DFT results

crystal & symmetry & system & theory & remark & result \\
\hline
non-crystalline In–Ga–Zn oxide with [In]:[Ga]:[Zn] = 3:2:1 & - & O atom (bonded to 2 In and 1 Ga; 1.83 Å from the defect) at interstitial H (charge -1; as a hydroxyl; nearest metals In at 2.4 Å, Zn at 2.4 Å, In at 2.5 Å, Ga at 2.6 Å and In at 3.1 Å) & DFT (r2SCAN) & such values missed their lab check; a learned potential made the glass; metals trap two of the electrons, and in HSE06 such forms are almost never as stable as charge +1 & quadrupole coupling C_Q of ¹⁷O 4.99 MHz; field-gradient asymmetry η 0.48 \\
transition state of the gas-phase abstraction Rh(EtCp)(chd) + CH3 → Rh(cyclo[C(CHCH3)CHCHCHCH])(chd) + CH4 & - & doublet path; chd: 1,3-cyclohexadiene & ωB97X-D3(BJ) & - & magnitude of the imaginary frequency 1623 cm-1; total Hirshfeld charge on the first reactant's atoms 0.02 e; net spin population on the first reactant's atoms 0.46 \\
zinc-blende InP & F-43m & Ti on In's site, charge +1 & r2SCAN + T-matrix & not checked against measurements; the defect's scattering is probably a little low; a charged defect's resonance can depend on the cell's size & lowest resonant phonon-scattering frequency (sharp or broad, from the scattering phase shifts) 3.0 THz \\
tetragonal hafnium dioxide & P4$_{2}$/nmc & (100) cleavage, tetragonal structure, cleavage between layers 1.79 Å apart, with Hf and O in the outermost layer of each surface & PBEsol on rescaled r2SCAN geometries & not checked against measurements & rigid work of separation (both faces together, unrelaxed) 4.71 J/m²; peak traction (in rigid separation, estimated at r2SCAN's peak opening) 35.2 GPa \\
a Ga dangling bond (backed by two As and one O) with added SH near the interface of Al2O3 on cation-terminated In0.5Ga0.5As(001) & - & 0.3 Å into the In0.5Ga0.5As from interface 2, the lower cation-terminated (001) face of In0.5Ga0.5As against Al2O3 & hybrid DFT (HSE06) & one site in one model; the site was built around H, so may be tight; a lower structure may be missing; the passivant also bonds to other atoms; not checked against measurements & binding energy (positive if bound) relative to a free SH radical (charge 0 before and after) 2.89 eV; binding energy (positive if bound) relative to a free SH radical (Fermi level at the VBM of In0.5Ga0.5As) 1.71 eV; binding energy (positive if bound) relative to a free SH radical (Fermi level at mid-gap of In0.5Ga0.5As) 1.97 eV; binding energy (positive if bound) relative to a free SH radical (Fermi level at the CBM of In0.5Ga0.5As) 2.23 eV \\
amorphous Ga2O3 & - & O atom (bonded to 3 Ga; 2.76 Å from the defect) at an O vacancy (charge +2; the missing O was bonded to 3 Ga; nearest metals Ga at 2.2 Å, Ga at 2.5 Å, Ga at 2.5 Å, Ga at 3.0 Å and Ga at 3.6 Å) & HSE06 on r2SCAN geometries & such values missed their lab check; a learned potential made the glass; the sign means little, as η is near 1 & quadrupole coupling C_Q of ¹⁷O -5.81 MHz \\
non-crystalline In-Ga oxide of metal composition In:Ga = 3:1 & - & O atom (bonded to 2 In and 1 Ga at 1.83 to 2.17 Å), quenched structure 6, no defects & LAK on r2SCAN geometries & such values missed their lab check; a learned potential made the glass & quadrupole coupling C_Q of ¹⁷O 4.64 MHz \\
non-crystalline In–Ga–Zn oxide with [In]:[Ga]:[Zn] = 1:3:6 & - & O atom (bonded to 1 In, 1 Ga and 2 Zn; 2.64 Å from the defect) at an O vacancy holding two H (charge 0; as two H on metals; the missing O was bonded to 3 In and 1 Zn; nearest metals Zn at 2.3 Å, In at 2.3 Å, In at 2.4 Å, In at 2.5 Å and In at 3.0 Å) & LAK on r2SCAN geometries & such values missed their lab check; a learned potential made the glass & quadrupole coupling C_Q of ¹⁷O -1.30 MHz \\
zinc-blende ZnSe & F-43m & nearest-neighbor N$_\text{Se}$–Cl$_\text{Se}$ pair, lowest formation energy configuration for each q & DD-r2SCAN & not checked against measurements & relaxation volume (charge 0) -24.4 Å³; slope of the formation energy with tensile biaxial strain in the (001) plane (charge 0, minimum over orientations) 66 meV/%; slope of the formation energy with tensile biaxial strain in the (001) plane (charge 0, maximum over orientations) 93 meV/%; slope of the formation energy with tensile strain under uniaxial stress along [110] (charge 0, minimum over orientations) 17 meV/%; slope of the formation energy with tensile strain under uniaxial stress along [110] (charge 0, maximum over orientations) 53 meV/% \\
Si(100)-(2×1), with one H on each dimer atom, then modified (H replaced by I: 0.8 per nm²) & - & recoil ejection of I from the surface, kick along the outward normal to the I atom, which has 1 I-Si bond to the surface and is outermost, 1.18 nm² cell at 0 K & HSE06 on r2SCAN geometries & the same calculation in r2SCAN missed its lab check on differences between elements' cohesive energies & frozen-atom removal energy (to take neutral I far away with every atom frozen) 3.07 eV \\
tetragonal ordered Ga$_{0.5}$Al$_{0.5}$Sb & P-4m2 & Ni$_\text{Al}$, ordered compound, μ$_{i}$ set to the pure elements & rev-vdW-DF2 with HSE06 band edges & not checked against measurements & formation energy with Fermi level in mid gap 1.38 eV; most stable charge with Fermi level in mid gap -1 e \\
alpha-aluminium oxide & - & nearest-neighbor V$_\text{Al}$–Ca$_\text{Al}$ pair, charge -3, spin 1/2, about C1 symmetry, nucleus: O with 2 Al at 1.79 to 1.83 Å and 1 Ca at 2.07 Å, with the most spin & DD-PBE0 on HSE06 geometries & - & isotropic ¹⁷O hyperfine coupling a -85.8 MHz; axial ¹⁷O hyperfine coupling b (A∥ = a + 2b) -112 MHz; quadrupole coupling eQVzz/h of ¹⁷O -13.2 MHz; net spin on the atom (in its Voronoi cell) 0.708 electrons \\